Within rMGGAC, BiPTe2IBr (Pm) is found to have a theoretical band gap of 0.75 eV.